Within HSE06 ΔSCF on r²SCAN+rVV10 geometries, a C atom (in C2F3O2; bonded to 3 F and C) of the adsorbed product of the step OH* + CF3COOH → O2CCF3* + H2O on amorphous SiO2 surface with OH at an areal density of 4.1 nm⁻² (coverage 0.69 per nm²) (remark: its lab check passed, but had no case like this; one small patch, and a learned potential made the glass; the surface is metastable, as it has a lower form; the product may have lower forms) is found to have an EB(C 1s) (adsorbate-free surface E_vac = 0, calibrated to one experimental line) of 298.75 eV.

A C atom (bonded to 3 F and C; one of 2 alike) of intact adsorbed hexafluoroacetylacetone (enol) on O-precovered Ru(0001) (0.25 ML, hcp sites, 2×2) (coverage 0.99 per nm²) was studied in PBEsol ΔSCF on r²SCAN+rVV10 geometries (remark: its lab check passed, but had no case like this), where its binding energy of the C 1s photoemission line (zero at the Fermi level, calibrated using one measured line) equals 291.05 eV.